First-principles data

Formula, Symmetry, System, Theory, Remark, Result
Ta, #229, "relaxed shear on the (112) plane in the [-1-11] direction at a fixed hydrostatic pressure of −2 GPa, stress and strain measured from equilibrium at that pressure", PBEsol, -, shear stress (true) at 1.4% applied shear strain 0.85 GPa; shear stress (true) at 3.5% applied shear strain 2.08 GPa; shear stress (true) at 7% applied shear strain 3.98 GPa; shear stress (true) at 10.5% applied shear strain 5.35 GPa; shear stress (true) at 14% applied shear strain 6.09 GPa
"NH₂/NH-terminated amorphous Si₃N₄ (4.3 NH₂/nm², 4.3 NH/nm²)", -, "reaction N-H* + RuCpEt(CO)2 → N-Ru(C5H5)(CO)2* + C2H6 (RuCpEt(CO)2 = dicarbonyl(cyclopentadienyl)(ethyl)ruthenium), A = 1.16 nm², P = 10 Pa", transition-state theory on r²SCAN+rVV10, this method missed its lab check on sticking probabilities; its edge-sharing tetrahedra may be unusually reactive; one patch of a glass that a learned potential made; the slab has a lower form; with estimated vibrations, "log10 of the net rate per site in s⁻¹ at 150 °C, ignoring competing reactions -19.8; log10 of the net rate per site in s⁻¹ at 250 °C, ignoring competing reactions -16.5; log10 of the net rate per site in s⁻¹ at 350 °C, ignoring competing reactions -14.3; log10 of the net rate per site in s⁻¹ at 450 °C, ignoring competing reactions -12.6"
addition reaction WOCl₄ + H₂O → W(OH)₂Cl₄ in the gas phase, -, -, ωB97M-V//ωB97X-D3(BJ), -, "transmission coefficient κ (Eckart tunneling, highest TS, 100 °C) 5.5; transmission coefficient κ (Eckart tunneling, highest TS, 200 °C) 2.6; transmission coefficient κ (Eckart tunneling, highest TS, 300 °C) 1.9; transmission coefficient κ (Eckart tunneling, highest TS, 400 °C) 1.6"
a-Al₂O₃ with a surface OH coverage of 7.2 per nm², -, "reaction O-H* + Hf(NO3)4 → O-Hf(NO3)3* + HNO3, A = 1.11 nm², P = 10 Pa", transition-state theory on HSE06-D3(BJ)//r²SCAN+rVV10, not checked against measurements; one patch of a glass that a learned potential made; other bonds change too; the slab has a lower form, k_B T² d ln k_des/dT for the gaseous product at 250 °C 0.43 eV; log10 of the rate coefficient for desorption of the gaseous product in s⁻¹ at 250 °C 12.4
GaAs (space group F-43m) doped with 3.4×10²⁰ cm⁻³ Si occupying 1.56% of the As sublattice, -, "periodic dopants in the neutral charge state, lattice vectors of the r2SCAN-relaxed undoped host, spin-orbit effects omitted", LAK on r²SCAN geometries, the same calculation in HSE06 missed its lab check, "calculated bandgap shift upon doping, measured between the host-like band edges -0.028 eV"
gaseous Zr(MeCp)⁺, -, "triplet, cation of: (methylcyclopentadienyl)zirconium", PBE0-D3(BJ)//ωB97X-D3(BJ), "the singlet is spin-contaminated, so the true gap is probably about twice this", ΔE_elec(singlet − triplet) 0.16 eV
CO2 adsorbed on α-cristobalite SiO2(101) with 4.9 Si-CH3 per nm², -, "coverage 0.61 per nm², intact", ωB97M-V//r²SCAN+rVV10, "not checked against measurements; at best metastable, as a reacted form is lower in r2SCAN+rVV10", E_ad (negative values indicate attraction to the surface) -0.25 eV
Co, #194, "cleavage fracture on a (0001) plane decorated with Ni_Co substitutional defects, 4.78 Ni atoms/nm² (1 per 4 primitive surface cells), charge-neutral supercell, cleaved between atomic layers 1.98 Å apart", PBEsol, -, decohesion energy without relaxation at a separation of 2.2 Å beyond the equilibrium interplanar spacing 4.732 J/m²; energy per unit area to pull the two halves far apart without relaxation 5.085 J/m²
clean silicon (001) surface with a 2×1 reconstruction, -, "reaction C2H2(g) → C2H2* (addition to dangling bonds; one C atom bonds to each site) at neighbouring atoms of two dimers in one row (bare Si and bare Si), surface cell area 2.36 nm²", r²SCAN+rVV10, "not checked against measurements; a state with two lone dangling bonds may have a lower, spin-polarized form; other bonds change too", E(product) − E(separated reactants) -2.97 eV
the gas-phase ion-pair formation e⁻ + InClI → InI⁺ + Cl⁻ + e⁻, -, -, PBE0-D3(BJ)//ωB97X-D3(BJ), not checked against measurements, thermochemical threshold E_th(0 K) 7.27 eV
HfO₂ (hafnium oxide), -, "PKA on the Hf sublattice, monoclinic baddeleyite structure, axes a < b < c, β = 99°, bonded to 7 O, 192-atom cell at 0 K, kicked along [1 0.27 -0.19], 39° from pointing at a bonded neighbour, on a line that passes 0.9 Å from the O atom 4.3 Å ahead", r²SCAN molecular dynamics, "may be off, as a trajectory didn't conserve energy well", highest kinetic energy reached by any atom except the primary knock-on atom after a recoil of 10.9 eV 0.6 eV; highest kinetic energy reached by any atom except the primary knock-on atom after a recoil of 11.9 eV 0.7 eV
Zr vacancy on Al-terminated L12 Al3Zr(110), -, "bulk-terminated, minimum-surface-energy termination", RPBE + transition-state theory with r²SCAN vibrations, the same calculation in r2SCAN missed its lab check on pure metals' adatoms; a lower path may exist, "log₁₀(D_∥ / cm² s⁻¹) of the defect at 300 °C, parallel to [001] -23.0; log10 of the surface diffusion coefficient for mass transport times layer thickness, δD_s in cm³/s, at 100 °C along [001] for the stoichiometric crystal -58.4; log10 of the surface diffusion coefficient for mass transport times layer thickness, δD_s in cm³/s, at 300 °C along [001] for the stoichiometric crystal -40.5; log10 of the surface diffusion coefficient for mass transport times layer thickness, δD_s in cm³/s, at 400 °C along [001] for the stoichiometric crystal -35.5"
SbCl⁻ formation by electron attachment to gas-phase SbFCl with loss of a neutral fluorine atom, -, -, r²SCAN-D4//ωB97X-D3(BJ), not checked against measurements, thermochemical threshold E_th(0 K) 2.93 eV
uncharged aqueous species [RuF₂(OH)(H₂O)₃], -, "geometry: octahedral, multiplicity: 2", ωB97M-V/SMD//B3LYP-D4 with no outer waters, -, highest occupied molecular orbital (HOMO) energy -8.640 eV; E(LUMO) (may correspond to a diffuse state) 0.220 eV; implicit solvation energy -220.9 kJ/mol; μ 11.32 D
hydrogenated amorphous silicon carbide (SiC:H) with 42% H (modelled as Si40C44H60), -, "reaction Si-H + H2O → Si-OH + H2 of one molecule with one Si-H bond, at one 1.48 Å bond picked as typical, with the attacked Si bonded to H at 1.48, C at 1.87, C at 1.89 and C at 1.90 Å, and the leaving H to 1 Si, at the transition state", r²SCAN+rVV10, the glass is a bond-switching model; other bonds change too, imaginary-mode wavenumber with the rest of the host held rigid 334 1/cm; Si···H separation of the attacked centre and the leaving atom 2.12 Å; r(Si_attacked–O_molecule) 1.95 Å; distance between the attacking molecule's oxygen and the transferring hydrogen 1.00 Å; d(H_leaving–H_transferred) 1.51 Å
amorphous WO3 with 4.1 OH per nm² (a model of tungsten's native oxide), -, "reaction O-H* + Ru(EtCp)(NC4H4) → O-Ru(EtCp)* + pyrrole (Ru(EtCp)(NC4H4) = (ethylcyclopentadienyl)(pyrrolyl)ruthenium), 1.46 nm² cell", r²SCAN+rVV10, this method missed its lab check on barriers; one patch of a glass that a learned potential made, activation barrier relative to the adsorbed state 0.54 eV; energy of the transition state with respect to the separated reactants -0.99 eV
cyclo[C(C(CH₂)₂)CCHC(CH₃)CHCH](ads) → cyclo[C(C(CH)(CH₂))CCHC(CH₃)CHCH](ads) + H(ads) on Ru(10-15), -, -, RPBE//rev-vdW-DF2, not checked against measurements, reaction energy with each species adsorbed separately -0.39 eV
reaction N2* → 2 N* on Mo/N-terminated β-Mo2N(001), -, -, r²SCAN+rVV10//rev-vdW-DF2, not checked against measurements, reaction energy with each species adsorbed separately -1.11 eV
amorphous SiO₂ with one OH group per six Si atoms (Si₃₆O₇₅H₆ model), -, "reaction Si-OH + H2O → Si-OH + H2O of one molecule with one Si-OH bond, for cleavage of one typical Si–O bond of length 1.61 Å, Si center bound to 4 O, departing O bound to 1 H and 1 Si, Si–O–H angle 127°", r²SCAN on r²SCAN+rVV10 geometries, not checked against measurements; the glass is a bond-switching model, relative energy ΔE of the reactant complex (free gas + empty glass = 0) -0.38 eV
reaction Ta(HN(CH3)2)(N(CH3)2)N* → Ta(N(CH3)2)N* + HN(CH3)2* on N-terminated ε-TaN(10-11), -, -, r²SCAN+rVV10//rev-vdW-DF2, the same calculation in rev-vdW-DF2 missed its lab check, energy barrier for the surface reaction from the adsorbed initial state 1.33 eV
the gas-phase ligand exchange Cu(acac)2 + AlH3 → CuH(acac) + AlH2(acac), -, acac: acetylacetonate, ωB97M-V//ωB97X-D3(BJ), not checked against measurements, ΔH of reaction at 298 K -111.4 kJ/mol; reaction Gibbs energy Δ_rG at 100 °C and 1 bar -123.9 kJ/mol; reaction Gibbs energy Δ_rG at 200 °C and 1 bar -128.0 kJ/mol; reaction Gibbs energy Δ_rG at 300 °C and 1 bar -132.1 kJ/mol; reaction Gibbs energy Δ_rG at 400 °C and 1 bar -136.3 kJ/mol
amorphous Ta2O5 with 4.7 OH per nm², -, "reaction O-H* + MoOCl4 → O-MoOCl3* + HCl, 1.27 nm² cell", ωB97M-V//r²SCAN+rVV10, not checked against measurements; one patch of a glass that a learned potential made; other bonds change too; the slab has a lower form, E(adsorbed products) − E(separated reactants) -1.91 eV; ΔE_r for non-interacting reactants going to non-interacting products -1.50 eV; energy cost of desorbing the volatile by-product 0.42 eV
a-InGaZnO (In:Ga:Zn = 1:1:4), -, "13 O atoms (those within 4 Å of the defect) at an O vacancy (charge +2; the missing O was bonded to 1 In, 1 Ga and 1 Zn; nearest metals Ga at 1.9 Å, In at 2.1 Å, Zn at 2.3 Å, Zn at 3.2 Å and Zn at 3.3 Å)", r2SCAN, "not checked against measurements; a learned potential made the glass; includes a lasting rearrangement of the glass; without the cell's charged background, about 0.2 eV higher per unit of positive charge", "mean O 1s ΔBE (initial state, same atoms, defective minus defect-free) 0.19 eV"
the aqueous cleavage of the Ge-O bond of Ge(OH)3-OGeH3 (a cluster model of GeO2) by HF with H3O⁺, -, "3 further explicit waters, etchant at 1 mol/L, its parts already together, associative path", ωB97M-V/C-PCM//B3LYP-D4, this method missed its lab check, ΔG_PC relative to isolated reactants (T = 25 °C) 11.0 kJ/mol
wet-etch step in which aqueous HF₂⁻ and NH₄⁺ together break the Si-O bond of the SiO₂ model Si(OSiH₃)₂(OH)-OSiH₃, -, "3 extra explicit H2O, [preassociated etchant] = 1 M, associative mechanism", ωB97M-V/SMD//B3LYP-D4, this method missed its lab check; the change with temperature is unreliable, "overall free-energy barrier ΔG‡ (80 °C, largest climb from the reactants or any earlier minimum) 68.3 kJ/mol; log₁₀(k_TST/s⁻¹) per bond (80 °C, [preassociated etchant] = 1 M) 2.8"
reduced-density amorphous InGaZnO₄ (ρ = 4.75 g cm⁻³), -, "O atom (neighbours Ga at 1.86 Å (which has 3 O), Zn at 1.88 Å (4 O), In at 2.23 Å (6 O), Zn at 2.31 Å (5 O); 2.87 Å from the defect) at interstitial H (charge -1; as H on metal; nearest metals Ga at 1.6 Å, Zn at 2.4 Å, Ga at 3.3 Å, Zn at 3.4 Å and Zn at 3.5 Å)", r2SCAN, "not checked against measurements; a learned potential made the glass; usually not the lowest form at this charge; without the cell's charged background, about 0.2 eV higher per unit of positive charge; with the core hole its sign may differ", initial-state O 1s core-level binding energy shift relative to the O average in the defect-free film -0.07 eV; initial-state chemical shift of the O 1s XPS binding energy from the same atom's defect-free value -0.40 eV
clean molybdenum (110) surface, -, "reaction Mo(CO)6 → Mo(CO)5* + CO* at a full inhibitor layer of butanoic acid (bound by nPrCOOH → C4H7O* + O* + ½ H2; 3.9 per nm²), A = 1.54 nm², P = 10 Pa", transition-state theory on r²SCAN+rVV10, "not checked against measurements; an unconfirmed saddle; the inhibitors move aside, over an unknown barrier; with estimated vibrations", "log10(A / s⁻¹) for the reaction from the adsorbed state at 250 °C 9.0; log10 of the first-order rate constant for reaction of the adsorbed species, in s⁻¹, at 250 °C -8.2"
YAl₃N₄ (yttrium aluminum nitride), #8, "Zn dopant on an Al site (Zn_Al), atomically ordered alloy, substitution at the 2a Wyckoff site, 4 neighbouring N atoms, average site–N distance 1.96 Å", DD-RSH-CAM, this method missed its lab check on levels, emission FWHM at room temperature for electron capture in charge state 0 0.56 eV
a free-standing (100) film of 6 cation layers cut from polar orthorhombic (Pca21) Hf0.5Zr0.5O2, -, "polar axis c, Hf and Zr in alternate planes, at +3% biaxial strain, bare", HSE06 on r²SCAN+rVV10 geometries, not checked against measurements; it may have no barrier to the lower form; only metastable; the k-mesh can miss a band edge, ionization energy at the positive polar face 8.19 eV; ionisation potential at the negatively polarised face 7.67 eV; electron affinity of the positive polar surface 3.58 eV; χ (P⁻ surface) 3.06 eV; calculated energy band gap (counting any surface states) 4.62 eV
N₂O on the bare RuAl(110) surface, -, "coverage 1.00 per nm², reacted: split into N2 (on Ru) and O (on Al and Ru), 1 N-O bond opened", rev-vdW-DF2, the same calculation in r2SCAN+rVV10 missed its lab check; other products may be lower, "reaction energy for chemisorption from the gas, with reaction at the surface (negative = exothermic) -4.47 eV"
the gas-phase dissociation InMe2(O2CH)⁻ (rearranged) → InMe2 + O2CH⁻, -, -, ωB97M-V//ωB97X-D3(BJ), not checked against measurements, dissociation energy D_0 1.59 eV
Co-Al compound CoAl, #221, -, r²SCAN on rescaled PBEsol geometries, not checked against measurements, bulk Sharvin conductance per unit area in the [010] direction at room temperature 0.416 ×10¹⁵ S/m²